Computed values

O$_8$Pb$_5$Sr$_3$ (space group I4mm, #107)
functional: SevenNet-l3i5 (machine-learned potential)
E$_{form}$: -1.61 eV/atom

AgAuNiSn (space group P3m1)
functional: RPA@r2SCAN
remark: doubtful: it includes the strain energy of another functional's geometry
E$_{form}$: 0.17 eV/atom

AuCsF$_4$ (space group P4/mmm, #123)
functional: LDA
E$_{form}$: -1.87 eV/atom

AlPdZn$_2$ (space group P6$_3$/mmc, #194)
functional: HSE06
remark: doubtful: it includes the strain energy of another functional's geometry
E$_{form}$: -0.50 eV/atom

AuNi$_3$ (space group P6$_3$/mmc, #194)
functional: AM05
E$_{form}$: 0.09 eV/atom

Ag$_3$CrSe$_4$ (space group P$\bar{4}$3m, #215)
functional: PBEsol
E$_{form}$: -0.10 eV/atom

Ge4SSeTe2 (space group P4/mmm)
functional: vdW-DF-C09
remark: doubtful: it includes the strain energy of another functional's geometry
E$_{form}$: -0.17 eV/atom

BaSe$_3$Zr (space group I4/mcm, #140)
functional: PET-MAD-S 1.6 (machine-learned potential)
E$_{form}$: -1.93 eV/atom

Hf$_7$Rh$_6$ (space group R$\bar{3}$m, #166)
functional: MACE-MPA-0 (machine-learned potential)
E$_{form}$: -0.71 eV/atom

Mg$_3$S$_2$SeTeZn (space group Fmm2, #42)
functional: HSE06
E$_{form}$: -1.23 eV/atom

CoMnSe$_2$ (space group P$\bar{4}$m2, #115)
functional: rVV10
remark: doubtful
E$_{form}$: -0.27 eV/atom

Y4PSe2Te (space group P2/m)
functional: r2SCAN
E$_{form}$: -1.91 eV/atom

CdPb4S3Se2 (space group I4/mmm)
functional: LDA
E$_{form}$: -0.61 eV/atom

AuGaNiPd$_3$ (space group P$\bar{6}$m2, #187)
functional: PBEsol
E$_{form}$: -0.19 eV/atom

AlFe$_3$Mn$_2$S$_8$ (space group R$\bar{3}$m, #166)
functional: PBEsol
E$_{form}$: -0.60 eV/atom

Cd$_3$Mg$_2$Se$_4$Te (space group Imm2, #44)
functional: PBEsol
E$_{form}$: -0.75 eV/atom

ScRu2GeSi (space group I4mm)
functional: RPA@r2SCAN
remark: doubtful: it includes the strain energy of another functional's geometry
E$_{form}$: -0.62 eV/atom

Hg$_2$STe$_4$Zn$_3$ (space group R3m, #160)
functional: vdW-DF-C09
E$_{form}$: -0.23 eV/atom

FeGaPt$_2$ (space group I4/mmm, #139)
functional: r2SCAN
E$_{form}$: -0.47 eV/atom

Ca10SeSTe8 (space group C222)
functional: PET-OMat-S (machine-learned potential)
remark: doubtful: it relaxed to a cell whose proportions differ from the given one's by over 8%
E$_{form}$: -1.50 eV/atom

Br$_5$Cs$_2$Ir (space group P4/mmm, #123)
functional: WC
remark: doubtful: it includes the strain energy of another functional's geometry
E$_{form}$: -1.14 eV/atom

Ga$_5$Sb$_3$Se$_3$ (space group Pmm2, #25)
functional: r2SCAN
E$_{form}$: -0.41 eV/atom

Np$_2$Rh$_2$Sn (space group P4/mbm, #127)
functional: PBEsol
E$_{form}$: -0.19 eV/atom

OsIn3 (space group P42/mnm)
functional: PET-OMAD-S (machine-learned potential)
E$_{form}$: 0.04 eV/atom